DFT results

## BaAl2S4 (I422)
revTPSS results
volume: 25.5 A^3/atom

## TiIrAl4 (Cmmm)
DFT (LDA) results
volume: 17.8 A^3/atom